First-principles data

compound	space group	case	theory	result
Pb<sub>4</sub>CdS<sub>2</sub>Se<sub>3</sub>	R-3m, rhombohedral	-	optB88-vdW	E<sub>form</sub> -0.67 eV per atom
CuGa<sub>2</sub>SbSe<sub>2</sub>	I-4m2, tetragonal	-	PET-MAD-S 1.6 (machine-learned potential)	C<sub>44</sub> 39.61 GPa; polycrystalline Poisson's ratio ν (Hill average) 0.281; aggregate compressional wave velocity V<sub>P</sub> 4.163 km/s; speed of sound (shear waves, polycrystal) 2.298 km/s; Debye temperature from elastic constants 263.3 K
Cd<sub>5</sub>S<sub>3</sub>SeTe	R3m, rhombohedral	at 8 GPa	WC	average DOS within approximately ±0.2 eV of the Fermi level 0.133 states/eV per atom
PuGe	Pnma, orthorhombic	+1.5% biaxial strain in the (100) plane	rVV10	average DOS within approximately ±0.2 eV of the Fermi level 2.716 states/eV per atom; spin polarization near the Fermi level 87.39 %; largest local spin magnetic moment μ<sub>spin</sub> 5.040 μ_B
KAg<sub>3</sub>ZrSe<sub>2</sub>S<sub>2</sub>	Cmm2, orthorhombic	-	hybrid DFT (HSE06)	maximum first-shell bond length around selenium 2.745 Å
Fe<sub>2</sub>Ni<sub>9</sub>Si	P4/mmm, tetragonal	-	DFT (r2SCAN)	average DOS within approximately ±0.4 eV of the Fermi level 0.578 states/eV per atom; spin polarization near the Fermi level -50.51 %; largest local spin magnetic moment μ<sub>spin</sub> 3.213 μ_B; orbital magnetic moment of the most magnetic element 0.036 μ_B
Ba<sub>4</sub>AsTe<sub>2</sub>Br	I4/mmm, tetragonal	on the lattice of Ba4SbTe2Br	DFT (r2SCAN)	theoretical direct gap E<sub>g</sub>,dir 1.235 eV
Ca<sub>2</sub>Pd<sub>3</sub>AgGa<sub>4</sub>	P-4m2, tetragonal	-0.5% biaxial strain in the (001) plane	DFT (r2SCAN)	average DOS within approximately ±0.2 eV of the Fermi level 0.487 states/eV per atom; mean in-plane stress σ<sub>∥</sub> (positive = tensile) -0.251 GPa
Mo6IrRh	Pm-3	-	DFT (PBEsol)	cell volume per atom 15.0 Å3/atom
TiMoAs<sub>2</sub>	Pmc2<sub>1</sub>, orthorhombic	-2% uniaxial strain along [001]	SOGGA	average DOS within approximately ±0.2 eV of the Fermi level 0.386 states/eV per atom; E<sub>strain</sub> 4.018 meV atom⁻¹; applied uniaxial stress (σ > 0 for tension) -3.972 GPa
Fe3Pt2PdNi6	Pmm2	-	hybrid DFT (HSE06)	average DOS within approximately ±0.4 eV of the Fermi level 0.243 states/eV per atom; spin polarization near the Fermi level -18.55 %; largest local spin magnetic moment μ<sub>spin</sub> 3.635 μ_B
K<sub>2</sub>TlBr<sub>3</sub>	Immm, orthorhombic	-	DFT (r2SCAN)	Debye temperature from elastic constants 141.3 K